* amorphous InGaZnO4, O atom (bonded to 2 In and 1 Ga; 3.32 Å from the defect) at an O vacancy (charge 0; the missing O was bonded to 1 In, 2 Ga and 1 Zn; nearest metals Ga at 1.5 Å, Ga at 1.7 Å, Zn at 2.2 Å, In at 2.4 Å and Ga at 3.5 Å): r²SCAN (remark: such values missed their lab check; a learned potential made the glass; the sign means little, as η is near 1) electric quadrupole coupling constant C_Q of the O-17 nucleus 4.14 MHz, ηQ 1